Calculated properties

reduced-density amorphous InGaZnO4 (ρ = 5.24 g cm⁻³), In atom (with a share of the trapped electrons; neighbours O at 2.11, 2.20 and 2.37 Å; nearest metal Zn at 2.81 Å; 2.67 Å from the defect) at an O vacancy holding one H (charge -1; as H on metal; the missing O was bonded to 1 In, 1 Ga and 1 Zn; nearest metals Zn at 1.6 Å, Ga at 2.1 Å, In at 2.7 Å, In at 3.6 Å and In at 3.7 Å) by LAK ΔSCF on r2SCAN geometries (remark: not checked against measurements; a learned potential made the glass; metals trap two of the electrons, and in HSE06 such forms are almost never as stable as charge +1; includes a lasting rearrangement of the glass; without the cell's charged background, about 0.2 eV higher per unit of positive charge) -> core-level In 3d binding-energy shift (relative to its element's mean in the defect-free film) -0.14 eV